Q: What does r²SCAN+rVV10 give for the reaction Si-O + H2O → Si-OH + H-O of one molecule with one Si-O bond in amorphous SiOCN with 11% H (modelled as Si40O40N18C10H14) (at one 1.66 Å bond picked as typical, with the attacked Si bonded to 2 O, 1 N and 1 C, and the leaving O to 2 Si at an angle of 120° to the bond, at the transition state) (remark: the glass is a bond-switching model; the attacked bond doesn't fully break)?
A: The Bader charge on the attacked Si atom is 3.10 e, the partial charge (Bader) on the leaving O is -1.55 e, the AIM charge on the oxygen atom from the reactant molecule is -1.42 e and the partial charge (Bader) on the transferred H is 0.65 e.

Q: What does r²SCAN+rVV10 give for the reaction Si-O + NH3 → Si-NH2 + H-O of one molecule with one Si-O bond in low-k organosilicate glass (SiCOH) with a 1:3 CH3:Si ratio (Si₃₀C₁₀O₅₅H₃₀ supercell) (at one 1.6 Å bond picked as typical, with the attacked Si bonded to 4 O, and the leaving O to 2 Si at an angle of 153° to the bond, in the product) (remark: the glass is a bond-switching model)?
A: The Bader charge on the attacked Si atom is 3.23 e, the partial charge (Bader) on the leaving O is -1.51 e, the AIM charge on the nitrogen atom from the reactant molecule is -1.64 e and the partial charge (Bader) on the transferred H is 0.64 e.

Task: estimate the r²SCAN+rVV10 result for the reaction Si-N + HBr → Si-Br + H-N of one molecule with one Si-N bond in a-SiCN:H with 39 at.% H (modeled as Si₃₆N₂₂C₂₈H₅₄) (at one 1.77 Å bond picked as typical, with the attacked Si bonded to 1 N and 3 C, and the leaving N to 3 Si at angles of 113° and 119° to the bond, before the molecule comes) (remark: the glass is a bond-switching model).
Answer: Bader charge on the attacked Si atom 2.87 e and partial charge (Bader) on the leaving N -2.33 e

Task: estimate the r²SCAN+rVV10 result for the reaction Si-CH3 + HCl → Si-Cl + CH4 of one molecule with one Si-CH3 bond in organosilicate glass (SiCOH) with CH3/Si = 2/3 (Si₂₇C₁₈O₄₅H₅₄ model) (at one 1.84 Å bond picked as typical, with the attacked Si bonded to 3 O and 1 C, and the leaving C to 3 H and 1 Si at angles of 107°, 112° and 113° to the bond, before the molecule comes) (remark: the glass is a bond-switching model).
Answer: Bader charge on the attacked Si atom 3.15 e and partial charge (Bader) on the leaving C -0.76 e

Q: What does r²SCAN+rVV10 give for the reaction Si-O + HF → Si-F + H-O of one molecule with one Si-O bond in amorphous Si₄₄O₆₆ (SiOₓ, x = 1.5) (at one 1.66 Å bond picked for a low transition state, with the attacked Si bonded to 3 O and 1 Si, and the leaving O to 2 Si at an angle of 121° to the bond, at the transition state) (remark: the glass is a bond-switching model; the highest of 2 saddles)?
A: The Bader charge on the attacked Si atom is 2.35 e, the partial charge (Bader) on the leaving O is -1.57 e, the AIM charge on the fluorine atom from the reactant molecule is -0.80 e and the partial charge (Bader) on the transferred H is 0.69 e.

Task: estimate the r²SCAN+rVV10 result for the reaction Si-O + H2O → Si-OH + H-O of one molecule with one Si-O bond in Zn₂SiO₄ with an amorphous structure (at one 1.59 Å bond picked for a low product, with the attacked Si bonded to 4 O, and the leaving O to 1 Si and 1 Zn at an angle of 145° to the bond, in the product) (remark: a learned potential made the glass; other bonds change too; the molecule splits at another bond first).
Answer: Bader charge on the attacked Si atom 3.23 e, partial charge (Bader) on the leaving O -1.26 e, AIM charge on the oxygen atom from the reactant molecule -1.47 e and partial charge (Bader) on the transferred H 0.62 e

Q: What does r²SCAN+rVV10 give for the reaction Si-O + H2O → Si-OH + H-O of one molecule with one Si-O bond in ZrSiO₄ with an amorphous structure (at one 1.62 Å bond picked for a low product, with the attacked Si bonded to 4 O, and the leaving O to 1 Si and 2 Zr at angles of 90° and 171° to the bond, at the transition state) (remark: a learned potential made the glass; other bonds change too; the attacked bond doesn't fully break; a higher saddle may lie on the way)?
A: The Bader charge on the attacked Si atom is 3.22 e, the partial charge (Bader) on the leaving O is -1.47 e, the AIM charge on the oxygen atom from the reactant molecule is -1.36 e and the partial charge (Bader) on the transferred H is 0.64 e.

Q: What does r²SCAN+rVV10 give for the reaction Si-O + NH3 → Si-NH2 + H-O of one molecule with one Si-O bond in a-SiO₂ with OH:Si = 1:6 (Si₃₆O₇₅H₆ cell) (at one 1.63 Å bond picked for a low transition state, with the attacked Si bonded to 4 O, and the leaving O to 2 Si at an angle of 138° to the bond, with the molecule beside it, before it reacts) (remark: the glass is a bond-switching model)?
A: The Bader charge on the attacked Si atom is 3.26 e, the partial charge (Bader) on the leaving O is -1.64 e, the AIM charge on the nitrogen atom from the reactant molecule is -1.35 e and the partial charge (Bader) on the transferred H is 0.48 e.

Task: estimate the r²SCAN+rVV10 result for the reaction Si-O + HBr → Si-Br + H-O of one molecule with one Si-O bond in organosilicate glass (SiCOH) with CH2 as a quarter of its bridges (modelled as Si32C16O48H32) (at one 1.64 Å bond picked for a low transition state, with the attacked Si bonded to 3 O and 1 C, and the leaving O to 2 Si at an angle of 135° to the bond, at the transition state) (remark: the glass is a bond-switching model).
Answer: Bader charge on the attacked Si atom 2.94 e, partial charge (Bader) on the leaving O -1.48 e, AIM charge on the bromine atom from the reactant molecule -0.66 e and partial charge (Bader) on the transferred H 0.66 e

Q: What does r²SCAN+rVV10 give for the reaction Si-CH3 + HCl → Si-Cl + CH4 of one molecule with one Si-CH3 bond in amorphous organosilicate dielectric (SiCOH) containing one -CH3 group per silicon atom (simulated as Si₂₂C₂₂O₃₃H₆₆) (at one 1.84 Å bond picked as typical, with the attacked Si bonded to 3 O and 1 C, and the leaving C to 3 H and 1 Si at angles of 109°, 112° and 112° to the bond, before the molecule comes) (remark: the glass is a bond-switching model)?
A: The Bader charge on the attacked Si atom is 3.15 e and the partial charge (Bader) on the leaving C is -0.77 e.

Q: What does r²SCAN+rVV10 give for the reaction Si-O + HF → Si-F + H-O of one molecule with one Si-O bond in silicon oxycarbide (amorphous, 9 at% C, 0 at% H, model formula Si₄₂C₁₀O₆₄) (at one 1.61 Å bond picked as typical, with the attacked Si bonded to 4 O, and the leaving O to 2 Si at an angle of 122° to the bond, in the product) (remark: the glass is a bond-switching model; the attacked bond doesn't fully break)?
A: The Bader charge on the attacked Si atom is 3.27 e, the partial charge (Bader) on the leaving O is -1.50 e, the AIM charge on the fluorine atom from the reactant molecule is -0.84 e and the partial charge (Bader) on the transferred H is 0.67 e.

Q: What does r²SCAN+rVV10 give for the reaction Si-H + H2S → Si-SH + H2 of one molecule with one Si-H bond in a-SiN:H ([H] = 20 at.%, cell composition Si₄₄N₆₂H₂₆) (at one 1.48 Å bond picked as typical, with the attacked Si bonded to 1 H and 3 N, and the leaving H to 1 Si, before the molecule comes) (remark: the glass is a bond-switching model)?
A: The Bader charge on the attacked Si atom is 2.98 e and the partial charge (Bader) on the leaving H is -0.68 e.

Task: estimate the r²SCAN+rVV10 result for the reaction Si-O + HBr → Si-Br + H-O of one molecule with one Si-O bond in Si₂N₂O with an amorphous structure (at one 1.62 Å bond picked for a low transition state, with the attacked Si bonded to 2 O and 2 N, and the leaving O to 2 Si at an angle of 120° to the bond, before the molecule comes) (remark: a learned potential made the glass).
Answer: Bader charge on the attacked Si atom 3.16 e and partial charge (Bader) on the leaving O -1.63 e

Q: What does r²SCAN+rVV10 give for the reaction Si-N + H2O → Si-OH + H-N of one molecule with one Si-N bond in Hf₂Si₂O₅N₂ with an amorphous structure (at one 1.69 Å bond picked for a low transition state, with the attacked Si bonded to 3 O and 1 N, and the leaving N to 1 Si and 3 Hf at angles of 95°, 97° and 138° to the bond, at the transition state) (remark: a learned potential made the glass; other bonds change too; the attacked bond doesn't fully break)?
A: The Bader charge on the attacked Si atom is 3.18 e, the partial charge (Bader) on the leaving N is -1.94 e, the AIM charge on the oxygen atom from the reactant molecule is -1.29 e and the partial charge (Bader) on the transferred H is 0.57 e.

Q: What does r²SCAN+rVV10 give for the reaction Si-N + NH3 → Si-NH2 + H-N of one molecule with one Si-N bond in hydrogenated amorphous silicon carbonitride (SiCN:H) with 21% H (modelled as Si46N32C26H28) (at one 1.84 Å bond picked for a low transition state, with the attacked Si bonded to 1 N and 3 C, and the leaving N to 3 Si at angles of 84° and 132° to the bond, in the product) (remark: the glass is a bond-switching model)?
A: The Bader charge on the attacked Si atom is 2.84 e, the partial charge (Bader) on the leaving N is -2.00 e, the AIM charge on the nitrogen atom from the reactant molecule is -1.62 e and the partial charge (Bader) on the transferred H is 0.47 e.

Task: estimate the r²SCAN+rVV10 result for the reaction Si-CH3 + NH3 → Si-NH2 + CH4 of one molecule with one Si-CH3 bond in Si₄₀C₄₄H₆₀ model of a-SiC:H at 42 at% H (at one 1.89 Å bond picked as typical, with the attacked Si bonded to 4 C, and the leaving C to 3 H and 1 Si at angles of 111°, 111° and 112° to the bond, with the molecule beside it, before it reacts) (remark: the glass is a bond-switching model).
Answer: Bader charge on the attacked Si atom 2.71 e, partial charge (Bader) on the leaving C -0.71 e, AIM charge on the nitrogen atom from the reactant molecule -1.20 e and partial charge (Bader) on the transferred H 0.38 e